Computed values

methylated amorphous SiO2 with 2.8 Si-CH3/nm² and 1.4 OH/nm² (model of SiOCH), reaction OH* + triazole → C2H2N3* + H2O (triazole = 1,2,4-triazole), slab cell with a surface area of 1.45 nm²; ωB97M-V//r2SCAN+rVV10 (remark: not checked against measurements; one patch of a glass that a learned potential made; the slab may have a lower form); final-state energy with products adsorbed, relative to reactants at infinite separation 0.20 eV; reaction energy from the separated reactants to the separated products 0.38 eV; energy required to desorb the gaseous product 0.18 eV
W(110) (clean surface), reaction HfCl4 → HfCl3* + Cl* at a full inhibitor layer of 1,3-dimethylimidazol-2-ylidene (bound by IMe → C5H7N2* + ½ H2; 3.4 per nm²), slab cell with a surface area of 1.48 nm²; optB88-vdW//r2SCAN+rVV10 (remark: not checked against measurements; the inhibitors move aside, over an unknown barrier); final-state energy with products adsorbed, relative to reactants at infinite separation -0.30 eV
CH2CH + O → C2H2 + OH reaction with all species adsorbed on Mo(110); optB88-vdW//rev-vdW-DF2 (remark: not checked against measurements); ΔE of reaction with adsorbates at infinite separation 0.01 eV
bond-breaking step that turns adsorbed AlHF2 into adsorbed AlF2 plus hydrogen adatom on Al/Ir-terminated IrAl(110); optB88-vdW//rev-vdW-DF2 (remark: this method puts whole depositions too far uphill; a bond is so stretched that an adsorbate may be little more than its pieces); ΔE of reaction with adsorbates at infinite separation 0.02 eV
the reaction SiHF* → SiF* + H* on Si/Ti-terminated Ti5Si3(0001); rev-vdW-DF2 (remark: not checked against measurements; the program warned about an electronic state); ΔE of reaction with adsorbates at infinite separation -0.60 eV
CH2CHCHCH2* → CH2CHCHCH* + H* on Rh(111); rev-vdW-DF2 (remark: not checked against measurements); ΔE of reaction with adsorbates at infinite separation -0.11 eV
Cu(111) (clean surface), reaction HfCl4 → HfCl3* + Cl* at a full inhibitor layer of hexafluoroacetylacetone (enol) (bound by Hhfac → C5HO2F6* + ½ H2; 2.7 per nm²), slab cell with a surface area of 1.48 nm²; rev-vdW-DF2//r2SCAN+rVV10 (remark: not checked against measurements; the inhibitors move aside, over an unknown barrier); final-state energy with products adsorbed, relative to reactants at infinite separation -1.32 eV
the reaction Ni(CH2CHCH2)2* → Ni(CH2CHCH2)(CH2CHCH)* + H* on Ni/Si-terminated NiSi(111); rev-vdW-DF2 (remark: this method puts whole depositions too far uphill); ΔE of reaction with adsorbates at infinite separation -0.70 eV
N2O* → N2* + O* on EtCp-precovered Ru(0001) (1.9 EtCp/nm²), lateral cell area: 1.59 nm²; rev-vdW-DF2 (remark: not checked against measurements); ΔE of reaction with adsorbates at infinite separation -2.48 eV
SiClOC(CH3)(CHC(CH3)(O))* → acac* + SiCl* on the Si-terminated (011) surface of MnP-type RhSi (b < a < c), acac: acetylacetonate; optB88-vdW//rev-vdW-DF2 (remark: not checked against measurements); ΔE of reaction with adsorbates at infinite separation 1.04 eV
(001)-(2×1) surface of Si with a Ge surface layer one atom thick, clean away from the reaction site, reaction SiHCl* → SiH* + Cl* (decomposition of an adsorbed fragment; the group's Cl moves to a surface Ge atom that is three or more bonds from its site) bridging neighbouring atoms of two dimers in one row (Ge and Ge), lateral cell area of 2.36 nm²; RPBE//r2SCAN+rVV10 (remark: not checked against measurements; a state with two lone dangling bonds may have a lower, spin-polarized form; the initial surface has a lower form); reaction energy, E(products) − E(reactants) 0.04 eV
Si2H6* -> SiH3SiH2* + H* on PtSi(011) with Si termination, in the b < a < c setting; optB88-vdW//rev-vdW-DF2 (remark: not checked against measurements); ΔE of reaction with adsorbates at infinite separation -1.34 eV
conversion of adsorbed NH3 and adsorbed iodine into adsorbed NH2 and adsorbed HI on Al/Co-terminated CoAl(110); rev-vdW-DF2 (remark: not checked against measurements); ΔE of reaction with adsorbates at infinite separation 1.84 eV
reaction Ir(acac)(CO)2* → Ir(acac)(CO)* + CO* on Ir(111), acac: acetylacetonate; r2SCAN+rVV10//rev-vdW-DF2 (remark: this method puts whole depositions too far uphill); ΔE of reaction with adsorbates at infinite separation -0.07 eV
reaction TiBr* + H* → Ti* + HBr* on Si-terminated TiSi(210) (axes b < c < a); r2SCAN+rVV10//rev-vdW-DF2 (remark: this method puts whole depositions too far uphill); ΔE of reaction with adsorbates at infinite separation 2.46 eV
Ru(CO)* → Ru* + CO* step on aluminum-terminated RuAl(100); RPBE//rev-vdW-DF2 (remark: this method puts whole depositions too far uphill); ΔE of reaction with adsorbates at infinite separation 1.37 eV
wurtzite CoO(0001) with 5.7 bridging OH per nm² (a model of cobalt's native oxide), reaction HfCl4 → HfCl3* + Cl*, 1.40 nm² cell; r2SCAN+rVV10 (remark: not checked against measurements); ΔE, separated reactants → adsorbed products, annealed surface -3.60 eV
otherwise H-covered Ge(001)-2×1, strained by −1.5% in its plane, reaction Cl* + H* → HCl(g) (recombinative desorption; both atoms leave one Ge atom) with both atoms from the first of two neighbouring top atoms that aren't dimerised (GeH-Cl and GeH-H), 2.48 nm² cell; r2SCAN+rVV10 (remark: not checked against measurements); energy of reaction to the separated products 1.46 eV; ΔE_rxn (adsorbed products, before desorption) 1.25 eV; energy of desorption of the gaseous product 0.21 eV
MoBr4* + Si* → MoBr3* + SiBr* on Si-terminated tetragonal MoSi2(112); rev-vdW-DF2 (remark: this method puts whole depositions too far uphill; the surface itself rearranges); ΔE of reaction with adsorbates at infinite separation -1.46 eV
splitting of chemisorbed AlClF into adsorbed AlCl and a fluorine adatom on Al-terminated Al3Ta(110); RPBE//rev-vdW-DF2 (remark: this method puts whole depositions too far uphill); ΔE of reaction with adsorbates at infinite separation 0.64 eV
bond-breaking step that turns adsorbed CH3CH2CC into adsorbed CH3CHCC plus hydrogen adatom on Co/Si-terminated CoSi2(110); optB88-vdW//rev-vdW-DF2 (remark: not checked against measurements); ΔE of reaction with adsorbates at infinite separation 0.31 eV
the reaction Ta((CH3)3CNH)(NH)* → Ta((CH3)3CNH2)N* on N-terminated ε-TaN(10-11); RPBE//rev-vdW-DF2 (remark: this method puts whole depositions too far uphill); ΔE of reaction with adsorbates at infinite separation 0.23 eV
hydroxylated monoclinic HfO2(-111), with 2.3 terminal OH, 2.3 bridging OH and 2.3 H2O per nm², etch step *Hf + *OH + HF(g) + NH3(g) → *Hf-F + H2O(g) + NH3(g) (HF turning OH into H2O, with NH3 as the proton's relay), 1.31 nm² cell; rev-vdW-DF2//r2SCAN+rVV10 (remark: not checked against measurements; the product is barely a minimum); energy of the adsorbed product state with respect to the separated reactants -1.88 eV
ligand loss from Ti(CH3CH(CH3)O)3* to give Ti(CH3CH(CH3)O)2* and CH3CH(CH3)O* on aluminum-terminated Al3Ti(110); rev-vdW-DF2 (remark: this method puts whole depositions too far uphill); ΔE of reaction with adsorbates at infinite separation 0.50 eV